First-principles data

| Crystal | Symmetry | Case | Method | Remark | Result |
|---|---|---|---|---|---|
| α-quartz SiO2 | P3221 | C on Si's site next to F on O's site, net spin 0 μB at charge +1 and 1 μB at charge 0, in a metastable form at charge +1 | DD-r2SCAN | it has rearranged away from the named sites; such values missed their lab check | emission FWHM at 0 K for electron capture in charge state +1 0.62 eV; FWHM at 0 K of the luminescence from hole capture by a centre of charge 0 1.00 eV |
| a free-standing (-101) film of 8 cation layers cut from monoclinic (P21/c) HfO2 | - | with 3 HCl taken up on each face per 35 Å² cell | r2SCAN on r2SCAN+rVV10 geometries | not checked against measurements | surface formation energy (mean of both faces, relative to the crystal and free HCl at 0 K) -0.16 J/m²; E_rel w.r.t. monoclinic P21/c bulk and HCl(g) at 0 K -44.1 meV per cation |